Calculated properties

Calculations on RuCoZrSc (F-43m, No. 216) with r²SCAN yield a permittivity at 633 nm (ε1) of 9.7 and a permittivity at 633 nm (ε2) of 21. With r²SCAN, we obtain for GaInAu₂Sr (I-4m2, No. 119) a permittivity at 633 nm (ε1) of -14 and a permittivity at 633 nm (ε2) of 17. With r²SCAN, we obtain for Y3Ir2PdSn3 (P-62m) a permittivity at 633 nm (ε1) of 3.0 and a permittivity at 633 nm (ε2) of 17. With r²SCAN, we obtain for InPtMgCa (Amm2, No. 38) a permittivity at 633 nm (ε1) of -5.3 and a permittivity at 633 nm (ε2) of 11. With r²SCAN+rVV10, we obtain for YSnSe (I4/mmm) a permittivity at 633 nm (ε1) of 2.3 and a permittivity at 633 nm (ε2) of 5.1. Calculations on SrMg11Ag (C2/m) with r²SCAN yield a permittivity at 633 nm (ε1) of -23 and a permittivity at 633 nm (ε2) of 15. Calculations on In₄Au₂Ca₃ (C2/m, No. 12) with r²SCAN yield a permittivity at 633 nm (ε1) of -7.2 and a permittivity at 633 nm (ε2) of 25. With r²SCAN+rVV10, we obtain for Ba2AuZnN (P21/m) a permittivity at 633 nm (ε1) of 3.9 and a permittivity at 633 nm (ε2) of 5.5. Calculations on SnRhCa₃ (Fmmm, No. 69) with r²SCAN yield a permittivity at 633 nm (ε1) of -4.0 and a permittivity at 633 nm (ε2) of 17. Calculations on ZrCoRu2B (P4/mmm) with r²SCAN yield a permittivity at 633 nm (ε1) of 17 and a permittivity at 633 nm (ε2) of 19. With r²SCAN, we obtain for Ti₄CN (P2₁/c, No. 14) a permittivity at 633 nm (ε1) of 5.0 and a permittivity at 633 nm (ε2) of 17. Calculations on ZrScPSe (R3m, No. 160) with r²SCAN yield a permittivity at 633 nm (ε1) of 1.5 and a permittivity at 633 nm (ε2) of 9.0.